{"compound": "Na3Fe3NiO8", "space_group": "No. 166", "system": "+0.8% biaxial strain parallel to (0001)", "method": "GGA-PBEsol", "remark": "doubtful", "unit cell dimension a [angstrom]": 5.740, "cell length c [angstrom]": 15.82, "ρ [g cm⁻³]": 4.670, "nearest-neighbor distance averaged over all atoms [angstrom]": 1.999, "d_min(Fe–first shell) [angstrom]": 1.911, "distance from Fe to its farthest first-shell neighbor [angstrom]": 1.941}
{"compound": "Li6MoO6", "space_group": "No. 148", "method": "GGA-PBE", "isotropic shear modulus μ (Hill approximation) [GPa]": 48.85, "Hill-averaged Young's modulus [GPa]": 124.1, "elastic constant C11 [GPa]": 143.9, "elastic constant C12 [GPa]": 66.88, "elastic constant C13 [GPa]": 59.59}
{"compound": "LaCu2InO4", "space_group": "No. 12", "system": "+1% biaxial strain parallel to (001)", "method": "HSE03", "computed band gap [eV]": 2.0}
{"compound": "ordered MoSSe0.5Te0.5", "space_group": "No. 156", "system": "uniaxially strained by +2% along [11-20]", "method": "HSE06 hybrid DFT", "computed band gap [eV]": 0.6}
{"compound": "PtNiGe", "space_group": "No. 31", "method": "optB88-vdW", "ΔEf [eV/atom]": -0.2}
{"compound": "KMnZrF7", "space_group": "No. 63", "method": "r2SCAN meta-GGA", "maximum spin magnetic moment on a single atom [μB]": 4.640}
{"compound": "Nb2CB", "space_group": "No. 166", "method": "SevenNet-l3i5 (machine-learned potential)", "remark": "without LO-TO splitting", "top zone-centre optical mode [cm-1]": 696}
{"compound": "InAlO3", "space_group": "No. 161", "system": "+2% biaxial strain parallel to (0001)", "method": "GGA-PBEsol", "strain perpendicular to the (0001) plane [%]": -1.421}